Simulation summary

When Ti2Si [#194] is calculated with DFT (r2SCAN), the single-crystal elastic constant C11 is 284 GPa, the single-crystal elastic constant C12 is 108 GPa, the single-crystal elastic constant C13 is 61.1 GPa, the single-crystal elastic constant C33 is 304 GPa and the single-crystal elastic constant C44 is 87.4 GPa.
We ran DFT (r2SCAN) on Sc4Hf3ZrN8 [#166] and found that its single-crystal elastic constant C11 is 486 GPa, its single-crystal elastic constant C12 is 116 GPa, its single-crystal elastic constant C13 is 126 GPa, its single-crystal elastic constant C33 is 467 GPa, its single-crystal elastic constant C44 is 185 GPa and its single-crystal elastic constant C14 is -9.8 GPa.
When Ca3La2Ir2 [#12] is calculated with DFT (r2SCAN), the single-crystal elastic constant C44 is 21.6 GPa, the single-crystal elastic constant C55 is 16.9 GPa, the single-crystal elastic constant C66 is 20.8 GPa, the single-crystal elastic constant C15 is -2.1 GPa, the single-crystal elastic constant C25 is -3.9 GPa and the single-crystal elastic constant C35 is -0.9 GPa.
We ran DFT (r2SCAN) on Zr4Zn3Al [#123] and found that its single-crystal elastic constant C11 is 136 GPa, its single-crystal elastic constant C12 is 85.7 GPa, its single-crystal elastic constant C13 is 104 GPa, its single-crystal elastic constant C33 is 128 GPa, its single-crystal elastic constant C44 is 83.5 GPa and its single-crystal elastic constant C66 is 56.8 GPa.
We ran DFT (r2SCAN) on NaLi2BO3 [#14] and found that its single-crystal elastic constant C11 is 141 GPa, its single-crystal elastic constant C12 is 52.1 GPa, its single-crystal elastic constant C13 is 36.3 GPa, its single-crystal elastic constant C22 is 109 GPa, its single-crystal elastic constant C23 is 51.7 GPa and its single-crystal elastic constant C33 is 103 GPa.
We ran DFT (r2SCAN) on DyNiGe [#62] and found that its single-crystal elastic constant C11 is 178 GPa, its single-crystal elastic constant C12 is 57.2 GPa, its single-crystal elastic constant C13 is 73.1 GPa, its single-crystal elastic constant C22 is 219 GPa, its single-crystal elastic constant C23 is 100 GPa and its single-crystal elastic constant C33 is 181 GPa.
When MnFe5(PO4)6 [#1] is calculated with r2SCAN+U, the single-crystal elastic constant C24 is -12.7 GPa, the single-crystal elastic constant C25 is 0.1 GPa, the single-crystal elastic constant C26 is -25.8 GPa, the single-crystal elastic constant C34 is -13.1 GPa, the single-crystal elastic constant C35 is -17.4 GPa and the single-crystal elastic constant C36 is -9.6 GPa.
We ran DFT (r2SCAN) on Sr4TiN4 [#2] and found that its single-crystal elastic constant C44 is 39.6 GPa, its single-crystal elastic constant C55 is 35.8 GPa, its single-crystal elastic constant C66 is 42.3 GPa, its single-crystal elastic constant C14 is -6.4 GPa, its single-crystal elastic constant C15 is 9.0 GPa and its single-crystal elastic constant C16 is -12.0 GPa.
When Ba2HfTaO6 [#225] is calculated with DFT (r2SCAN), the single-crystal elastic constant C11 is 355 GPa, the single-crystal elastic constant C12 is 96.2 GPa and the single-crystal elastic constant C44 is 82.6 GPa.
When Ta3TeI7 [#186] is calculated with r2SCAN+rVV10, the single-crystal elastic constant C11 is 96.9 GPa, the single-crystal elastic constant C12 is 24.6 GPa, the single-crystal elastic constant C13 is 6.6 GPa, the single-crystal elastic constant C33 is 33.5 GPa and the single-crystal elastic constant C44 is 7.7 GPa.
We ran DFT (r2SCAN) on Cu2Nb8O21 [#12] and found that its single-crystal elastic constant C44 is 65.6 GPa, its single-crystal elastic constant C55 is 75.0 GPa, its single-crystal elastic constant C66 is 83.8 GPa, its single-crystal elastic constant C15 is -1.3 GPa, its single-crystal elastic constant C25 is -2.9 GPa and its single-crystal elastic constant C35 is -6.4 GPa.
We ran DFT (r2SCAN) on Mg4Bi [#87] and found that its single-crystal elastic constant C16 is 1.3 GPa.
When Cu2TiSe3 [#11] is calculated with r2SCAN+rVV10, the single-crystal elastic constant C11 is 36.8 GPa, the single-crystal elastic constant C12 is 18.8 GPa, the single-crystal elastic constant C13 is 22.9 GPa, the single-crystal elastic constant C22 is 123 GPa, the single-crystal elastic constant C23 is 26.4 GPa and the single-crystal elastic constant C33 is 76.4 GPa.
We ran DFT (r2SCAN) on Nb3O7F [Cm] and found that its single-crystal elastic constant C46 is -0.8 GPa.
We ran DFT (r2SCAN) on LaMoPO [#129] and found that its single-crystal elastic constant C11 is 171 GPa, its single-crystal elastic constant C12 is 132 GPa, its single-crystal elastic constant C13 is 68.7 GPa, its single-crystal elastic constant C33 is 154 GPa, its single-crystal elastic constant C44 is 47.2 GPa and its single-crystal elastic constant C66 is 79.8 GPa.
We ran DFT (r2SCAN) on UNi2B2C [#139] and found that its single-crystal elastic constant C11 is 279 GPa, its single-crystal elastic constant C12 is 147 GPa, its single-crystal elastic constant C13 is 153 GPa, its single-crystal elastic constant C33 is 321 GPa, its single-crystal elastic constant C44 is 92.8 GPa and its single-crystal elastic constant C66 is 127 GPa.
When Ba3Ga2TiO8 [#164] is calculated with DFT (r2SCAN), the single-crystal elastic constant C11 is 207 GPa, the single-crystal elastic constant C12 is 72.0 GPa, the single-crystal elastic constant C13 is 52.7 GPa, the single-crystal elastic constant C33 is 255 GPa, the single-crystal elastic constant C44 is 37.4 GPa and the single-crystal elastic constant C14 is -2.7 GPa.
We ran DFT (r2SCAN) on Sr2In3Sn [#8] and found that its single-crystal elastic constant C44 is 28.1 GPa, its single-crystal elastic constant C55 is 19.2 GPa, its single-crystal elastic constant C66 is 20.2 GPa, its single-crystal elastic constant C15 is -5.0 GPa, its single-crystal elastic constant C25 is 7.9 GPa and its single-crystal elastic constant C35 is -0.5 GPa.
When La2Ga3Al5 [Ibam] is calculated with DFT (r2SCAN), the single-crystal elastic constant C11 is 108 GPa, the single-crystal elastic constant C12 is 66.4 GPa, the single-crystal elastic constant C13 is 64.8 GPa, the single-crystal elastic constant C22 is 118 GPa, the single-crystal elastic constant C23 is 37.1 GPa and the single-crystal elastic constant C33 is 119 GPa.
When ZnGa2Te2S2 [P1] is calculated with r2SCAN+rVV10, the single-crystal elastic constant C45 is -0.5 GPa, the single-crystal elastic constant C46 is 1.1 GPa and the single-crystal elastic constant C56 is 0.2 GPa.
When ScGaGe [Cmmm] is calculated with DFT (r2SCAN), the single-crystal elastic constant C44 is 27.0 GPa, the single-crystal elastic constant C55 is 65.9 GPa and the single-crystal elastic constant C66 is 49.1 GPa.
We ran DFT (r2SCAN) on Ti3Pd4Al2 [#12] and found that its single-crystal elastic constant C44 is 46.5 GPa, its single-crystal elastic constant C55 is 37.9 GPa, its single-crystal elastic constant C66 is 75.8 GPa, its single-crystal elastic constant C15 is 40.1 GPa, its single-crystal elastic constant C25 is -26.4 GPa and its single-crystal elastic constant C35 is -15.4 GPa.
When Ca2Y2Rh3 [R-3m] is calculated with DFT (r2SCAN), the single-crystal elastic constant C11 is 105 GPa, the single-crystal elastic constant C12 is 50.9 GPa, the single-crystal elastic constant C13 is 50.2 GPa, the single-crystal elastic constant C33 is 64.1 GPa, the single-crystal elastic constant C44 is 38.6 GPa and the single-crystal elastic constant C14 is 15.3 GPa.
When Y2CoSn2 [C2/m] is calculated with DFT (r2SCAN), the single-crystal elastic constant C11 is 148 GPa, the single-crystal elastic constant C12 is 43.5 GPa, the single-crystal elastic constant C13 is 30.5 GPa, the single-crystal elastic constant C22 is 132 GPa, the single-crystal elastic constant C23 is 67.1 GPa and the single-crystal elastic constant C33 is 129 GPa.